| crystal | space group | case | method | remark | formation energy per atom [eV per atom] |
|---|---|---|---|---|---|
| La2Rh4PtBi3 | P-4m2 | - | PBEsol | - | -0.50 |
| Ru2CuNiAl4 | P4mm | - | r2SCAN+rVV10 | - | -0.61 |
| ScPtCuGa | F-43m | - | LDA | - | -0.73 |
| CaSiP2O8 | C2/c | - | PBEsol | - | -2.70 |
| ZnGa2SeTe3 | P1 | P1 order with 42% unlike pairs | r2SCAN | - | -0.53 |
| GaAlO3 | P2/m | - | AM05 | doubtful: it includes the strain energy of another functional's geometry | -2.19 |
| ZrMn2Cu3 | P4/mmm | - | r2SCAN | doubtful: it includes the strain energy of another functional's geometry | 0.01 |
| Y2NiZn | P21/m | - | mBEEF | doubtful: it includes the strain energy of another functional's geometry | -0.40 |
| Ca2CrO3Br | P4/nmm | - | HSE06+D3(BJ) | not the ground state; doubtful: it includes the strain energy of another functional's geometry | -2.72 |
| Al6GaP4As3 | R3m | - | PET-OMAD-S (machine-learned potential) | - | -0.49 |
| Pb3MgO | Pm-3m | - | LDA | - | -0.37 |
| Zr3NbIn2C2 | P3m1 | - | HSE06 | - | -0.79 |
| HfInTe2 | R-3m | - | SCAN | doubtful: it includes the strain energy of another functional's geometry | -0.53 |
| C5H3Cl2HgI2Bi | C2/c | - | LDA | - | -0.01 |
| Cu2UF6 | P321 | - | HSE06 | - | -2.70 |
| AuPS2 | Pm | - | rev-vdW-DF2 | - | -0.17 |
| Na2LaYS4 | P2/m | - | PBEsol | - | -1.87 |
| Hf3Ru3GeSi2 | P-62m | - | SevenNet-0 (machine-learned potential) | - | -0.90 |
| AuSb4 | I41/a | - | SCAN+rVV10 | doubtful: it includes the strain energy of another functional's geometry | 0.14 |
| Zr2InN | P63/mmc | - | r2SCAN | - | -1.25 |
| Mg2SnTe3 | P-3m1 | - | HSE06 | - | -0.72 |
| Hg2MgSeTe2 | P3m1 | - | PET-OMat-S (machine-learned potential) | - | -0.46 |
| Rb2TlPO4 | Imm2 | - | MACE-MPA-0 (machine-learned potential) | - | -2.07 |
| CdSnZnSe3 | P3m1 | - | PET-OMat-S (machine-learned potential) | - | -0.43 |
| NaAlSnPbO6 | R3 | - | SCAN | doubtful: it includes the strain energy of another functional's geometry | -1.97 |
| Ca2MoO5 | C2 | - | HSE06 | - | -2.65 |
| Ti2CrPt | Ama2 | - | PBEsol | not the ground state | -0.51 |
| HgTlAsSe | R3m | - | r2SCAN | - | -0.11 |
| Ti4Co3IrP4 | P-43m | - | PBEsol | - | -1.03 |
| TaPd6Bi | P4/mmm | - | rSCAN | doubtful: it includes the strain energy of another functional's geometry | -0.35 |
| Mn5Fe3 | Cmmm | - | LDA | doubtful: it includes the strain energy of another functional's geometry | 0.02 |
| Li2SiWO6 | R-3 | R-3 ordered phase, 0% dissimilar pairs | PBEsol | - | -2.20 |